Simulation summary

SCAN predicts that W2SSe3 [P3m1] (remark: doubtful: it includes the strain energy of another functional's geometry) has an energy relative to the P-3m1 order with 20% unlike pairs of -0.813 meV/atom.